Simulation summary

crystal  space group  method  SR exact-exchange weight from optimal tuning [%]  Wannier spread Ω of the orbital used for tuning [Å²]
monoclinic InAlTe3  Cc, No. 9  an optimally tuned hybrid (PBE-based)  33.5  3.07
monoclinic Rb2Mg2Te3  C2/c, No. 15  an optimally tuned hybrid (PBE-based)  47.0  3.00
trigonal SrGeTeO6  P312, No. 149  an optimally tuned hybrid (PBE-based)  26.7  0.89
monoclinic ordered HfSe0.5S2.5  Pm, No. 6  an optimally tuned hybrid (PBE-based)  26.0  2.32
tetragonal AgHg2AlS4  I-42m, No. 121  an optimally tuned hybrid (PBE-based)  28.1  2.03
rhombohedral ordered ZnSe0.8S0.2  R3m, No. 160  an optimally tuned hybrid (PBE-based)  36.5  3.11
Ga3AlN4  Pm  an optimally tuned hybrid (PBE-based)  26.4  1.34
GaF3  R-3c  an optimally tuned hybrid (PBE-based)  41.7  0.60
monoclinic SrZnB2O5  C2, No. 5  an optimally tuned hybrid (PBE-based)  34.4  1.15
BaZnO2  P3121  an optimally tuned hybrid (PBE-based)  24.3  1.55
orthorhombic ZnGa2GeN4  Pmn21, No. 31  an optimally tuned hybrid (PBE-based)  21.9  1.56
spinel CuInSnS4  Imma, No. 74  an optimally tuned hybrid (PBE-based)  22.0  2.53
α-SrTa2O6  -  an optimally tuned hybrid (PBE-based)  24.4  1.12
monoclinic ordered SrSe0.25S0.75  C2/m, No. 12  an optimally tuned hybrid (PBE-based)  36.4  2.27
tetragonal Ag2InGaTe4  I-4, No. 82  an optimally tuned hybrid (PBE-based)  30.5  3.31
rhombohedral Ca2Hf7O16  R-3, No. 148  an optimally tuned hybrid (PBE-based)  28.3  1.07
MgAgAs-type HfNiSn  -  an optimally tuned hybrid (PBE-based)  13.1  5.68
chalcopyrite AgAlTe2  -  an optimally tuned hybrid (PBE-based)  34.8  3.21
defect chalcopyrite ZnGa2Te4  -  an optimally tuned hybrid (PBE-based)  30.3  3.20
chalcopyrite BeSnAs2  -  an optimally tuned hybrid (PBE-based)  24.1  8.23
tetragonal CsReO4  I41/a, No. 88  an optimally tuned hybrid (PBE-based)  28.8  3.19
In3AsS3  Cm  an optimally tuned hybrid (PBE-based)  29.8  1.94
Sr2SnO4  P42/ncm  an optimally tuned hybrid (PBE-based)  25.6  1.18
tetragonal CuHg2AlS4  I-4, No. 82  an optimally tuned hybrid (PBE-based)  26.8  2.42